Compound  Symmetry  Case  Theory  Remark  E_surf [J/m^2]
KLiZnTe2  C2/m  (100) surface, 12.0 Å film  optB86b-vdW  doubtful: it includes the strain energy of another functional's geometry  0.4
Fe2Co5Ge  Pbam  (100) surface, 9.7 Å film  MACE-MPA-0 (machine-learned potential)  -  2.2
Ta2Pd3(1 1 0)  I4/mmm, no. 139  t_film = 4.0 Å  PBEsol  -  2.4
CaMg4La5(1 1 0)  P4/mmm, no. 123  t_film = 11.1 Å  PET-OMat-S (machine-learned potential)  -  0.6
KIrS2(11-20)  P-3m1, no. 164  t_film = 11.0 Å  optB88-vdW  doubtful: it includes the strain energy of another functional's geometry  1.1
CoNi3Cu2  Pmn21  (100) surface, 4.9 Å film  EAM (force field)  -  1.9
Ga5Ge  Cmmm  (010) surface, 11.9 Å film  PBEsol  -  0.6
Nb3In  P4/mmm  (110) surface, 7.2 Å film  LDA  doubtful: it includes the strain energy of another functional's geometry  2.2
In2AsBi(1 1 0)  I-42d, no. 122  t_film = 6.9 Å  HSE06  doubtful: it includes the strain energy of another functional's geometry  0.4
MgZrIrIn(1 1 0)  F-43m, no. 216  t_film = 9.3 Å  optB86b-vdW  doubtful: it includes the strain energy of another functional's geometry  1.7
δ-Pd2Al3(11-20)  P-3m1, no. 164  t_film = 4.2 Å  optB88-vdW  doubtful: it includes the strain energy of another functional's geometry  1.4
RuPt3(1 1 0)  P4/mmm, no. 123  t_film = 7.7 Å  HSE06  doubtful: it includes the strain energy of another functional's geometry  2.4
Mg2Cd2HgTe5(1 0 0)  Imm2, no. 44  t_film = 4.6 Å  HSE06  -  0.2
BaPt2AsSb(0 1 0)  P21/m, no. 11  t_film = 4.6 Å  MACE-MPA-0 (machine-learned potential)  -  0.5
Ag8As(1 0 0)  I4/mmm, no. 139  t_film = 8.7 Å  r²SCAN  -  1.0
Au3InSbBi(0 0 1)  P21/m, no. 11  t_film = 8.8 Å  rev-vdW-DF2  doubtful: it includes the strain energy of another functional's geometry  0.6
TaCo4Al5(1 0 1)  P4/mmm, no. 123  t_film = 11.1 Å  PBEsol  -  3.0
Rh3NiGa2(11-20)  P-3m1, no. 164  t_film = 4.2 Å  PBEsol  -  2.0
WNiSi(0 0 1)  Pnma, no. 62  t_film = 13.9 Å  HSE06  doubtful: it includes the strain energy of another functional's geometry  2.9
V9W(0 1 0)  P21/m, no. 11  t_film = 8.4 Å  WC  doubtful: it includes the strain energy of another functional's geometry  2.9
IrSiTe(0 0 1)  P21/c, no. 14  t_film = 8.7 Å  r²SCAN  -  1.1
NiTeO4  Imma  (110) surface, 8.5 Å film  HSE06  not the ground state  1.2
RuNi4(0 1 0)  Immm, no. 71  t_film = 5.3 Å  r²SCAN  doubtful: it includes the strain energy of another functional's geometry  2.5
Cd2ZnSSe2(11-20)  P3m1, no. 156  t_film = 10.3 Å  optPBE-vdW  doubtful: it includes the strain energy of another functional's geometry  0.4
MgV5Ru6(0 0 1)  Immm, no. 71  t_film = 6.3 Å  r²SCAN+rVV10  doubtful: it includes the strain energy of another functional's geometry  3.3
Zn2Ge3O8  C2/m  (100) surface, 4.8 Å film  PBEsol  -  0.5
NaSrBi(10-10)  P-62m, no. 189  t_film = 14.4 Å  r²SCAN  -  0.6
La5PAs4(1 0 0)  Immm, no. 71  t_film = 8.6 Å  PBEsol  -  1.2
Sr4RhPt(0 0 1)  C2/c, no. 15  t_film = 11.1 Å  WC  doubtful: it includes the strain energy of another functional's geometry  0.8
Ti4Ir3(10-10)  P63/m, no. 176  t_film = 12.9 Å  HSE12s  doubtful: it includes the strain energy of another functional's geometry  2.6
RbSiH3  P21/m  (100) surface, 13.8 Å film  HISS+SOC  doubtful: it includes the strain energy of another functional's geometry  0.2
Sr2Ti2Bi2OF2(1 0 0)  I4/mmm, no. 139  t_film = 6.1 Å  LDA  -  1.2